Simulation summary

We ran RPBE on Ge_2Si≡Ge• near SiO2 on relaxed Si0.25Ge0.75(001) (0.5 Å into the Si0.25Ge0.75 from interface 2, total charge 0, reaction: Ge• + H2 → Ge-H + H) (remark: one path at one site in one model; the released atom ends up bonded, not free; the same calculation in HSE06 missed its lab check) and found that its reverse activation energy is 0.76 eV.

We ran ωB97X-D3(BJ) on gaseous SiHCl2I (name: dichloroiodosilane) and found that its r(Si-H) is 1.467 Å, its Si–Cl distance (center to ligand) is 2.031 Å, its r(Si-I) is 2.395 Å, its Cl-Si-Cl bond angle is 109 deg, its angle between the Si–Cl and Si–H bonds is 109 deg and its angle between the Si–Cl and Si–I bonds is 110 deg.

We ran r²SCAN on F_i in the W(110)-electrode/amorphous HfO2/W(110)-electrode stack with 6.2 nm⁻² of excess O (N = 8.8×10¹³ cm⁻², 2.2 Å from the electrode's outermost plane at interface 1) (remark: one site in one model; only its sign was checked against measurements) and found that its Δφ_bn (positive if EWF rises) is 0.01 eV.

When the reaction Al(CH3)2Cl* → Al(CH3)2* + Cl* on Al-terminated θ-CuAl2(001) precovered with 21.9 Cu per nm² (1.46 nm² cell) is calculated with RPBE//rev-vdW-DF2 (remark: this method puts whole depositions too far uphill; the surface itself rearranges; the layer rearranges into a lower form than its reference; an adsorbed state may be short-lived; it may split as it lands; the layer has a lower arrangement that the search missed; the layer is metastable), the reaction energy relative to isolated adsorbed species, without coadsorbate interactions is -0.21 eV.

When an ordered monolayer of the phosphonic acid C6H7O3P (R-PO(OH)2 → RPO3* + H2, R = phenyl) on Cu(100) (clean surface) (areal density 3.94 nm⁻², 2-molecule supercell) is calculated with optB88-vdW on rev-vdW-DF2 geometries (remark: not checked against measurements; noisy by about 0.05 eV), the substrate workfunction (WF) before SAM deposition is 4.83 eV.

When the gas-phase dissociative electron attachment e⁻ + SiEtCl3 → SiEtCl2⁻ + Cl is calculated with ωB97M-V//ωB97X-D3(BJ) (remark: not checked against measurements), the thermodynamic threshold energy at 0 K is 2.59 eV.

When dissociative electron capture by gaseous Se(CF3)Cl to give Se(CF3) + Cl⁻ is calculated with r2SCAN-D4//ωB97X-D3(BJ) (remark: not checked against measurements), the thermodynamic threshold energy at 0 K is -0.94 eV.

We ran r2SCAN on r2SCAN+rVV10 geometries on a surface Si atom (bonded to 2 F and 2 O; 1.5 Å below the surface's top heavy atom) of amorphous SiO2 bearing 4.1 fluorine atoms per square nanometer (remark: one small patch, and a learned potential made the glass; the surface is metastable, as it has a lower form) and found that its ground-state q_Bader(Si) is 3.25 e and its Bader charge on Si in the core-hole state, including the charge of the hole is 3.57 e.

When a surface O atom (bonded to Hf, and to Si of the adsorbate; accepting an H bond from O; level with the adsorbate-free surface's top heavy atom) beside the adsorbed product of the step O-SiMe2(NMe2)* + H2O → O-SiMe2(OH)* + HNMe2 (earlier: SiMe2(NMe2)2 binds at O-H and loses NMe2 as HNMe2) on hydroxylated monoclinic HfO2(-111) surface (2.3 terminal OH/nm², 2.3 bridging OH/nm²) (adsorbed at an areal density of 0.76/nm²) is calculated with r2SCAN ΔSCF on r2SCAN+rVV10 geometries (remark: its lab check passed, but had no case like this; the product may have lower forms), the O 1s core-level binding energy (CLBE, from the surface's pre-adsorption vacuum level, aligned to one measured peak) is 535.55 eV, the ΔE_B(O 1s) relative to the substrate line is 0.35 eV, the initial-state contribution to the O 1s core-level shift relative to the substrate peak is -0.37 eV and the final-state component of the O 1s CLS (referenced to the substrate line) is 0.72 eV.

When a Zn atom (bonded to 4 O at 1.96 to 2.07 Å) in amorphous 1:1:4 indium-gallium-zinc oxide (quenched, defect-free, sample ID 3) is calculated with HSE06 on r2SCAN geometries (remark: such values missed their lab check; a learned potential made the glass), the ⁶⁷Zn NMR quadrupolar coupling parameter C_Q is 13.6 MHz.

When an O vacancy (charge +1; the missing O was bonded to 2 In, 1 Ga and 1 Zn; nearest metals Ga at 1.9 Å, Zn at 2.0 Å, In at 2.2 Å, In at 2.3 Å and In at 3.7 Å) in a-InGaZnO4 (cooling rate 270 K/ps) is calculated with LAK on r2SCAN geometries (remark: not checked against measurements; a learned potential made the glass; it may ionize in a larger cell; this form is never the stable one in HSE06), the standard deviation σ of the entire In, Ga and H hyperfine pattern in ESR is 161.2 mT, the root-mean-square width of the entire electron spin resonance spectrum arising from indium, gallium and hydrogen hyperfine interactions (neglecting the nucleus that broadens it most) is 76.6 mT and the spin-density participation ratio normalised to a cell of about 170 atoms is 0.145.

We ran LAK ΔSCF on r2SCAN geometries on an N atom (bonded to 6 Ti at 2.11 to 2.13 Å; 4.2 Å into the electrode from the electrode's outer plane) in a stack of TiN(001)/amorphous HfO2/TiN(001) (remark: atoms' shifts narrowly missed their lab check; one small model of the interface; the stack has a lower, rebuilt form) and found that its N 1s core-level binding energy referenced to E_F and calibrated against one experimental peak is 397.06 eV and its relative N 1s binding energy (mean line inside the electrode set to zero) is 0.00 eV.

We ran harmonic transition-state theory on optB88-vdW//rev-vdW-DF2 on the reaction AlH(iPr-amd)* → AlH* + iPr-amd* on Co(0001) (iPr-amd: N,N'-diisopropylacetamidinate) (remark: the same calculation in rev-vdW-DF2 missed its lab check on barriers) and found that its log10 of the forward rate constant in s⁻¹ at 200 °C is 7.7, its log10 of the forward rate constant in s⁻¹ at 300 °C is 8.6, its log10 of the forward rate constant in s⁻¹ at 400 °C is 9.3 and its log10 of the site-normalized backward rate constant in s⁻¹ at unit coverages, 300 °C is 6.7.

We ran r²SCAN on H at the coincidence interface of Mo(110) with N-terminated WC-type TaN(0001) (one solute atom per 1.05 nm², matched at 15:14 surface cells, rotated by 0.4°, TaN strained by 1.4% and -0.7%) (remark: not checked against measurements; an idealized interface, with no sites tried inside the TaN; the fracture surfaces are metastable) and found that its surface segregation energy of an interstitial solute from bulk Mo onto the Mo fracture surface (< 0 when bound) is -1.50 eV.

When the gas-phase silylation SiH3I + SiH4 → Si2H6 + HI is calculated with ωB97X-D3(BJ), the Δ‡S at 298 K and 1 bar (singlet PES, referenced to separated reactants) is -122.1 J/(mol K) and the ZPE correction to the singlet barrier height measured from the isolated reactants is 0.2 kJ mol⁻¹.

When the gas-phase ion-pair formation e⁻ + IrCp(C2H4)2 → Ir(C2H4)2⁺ + Cp⁻ + e⁻ is calculated with PBE0-D3(BJ)//ωB97X-D3(BJ) (remark: not checked against measurements; a ground state's spin is unsure), the thermodynamic threshold energy at 0 K is 9.44 eV.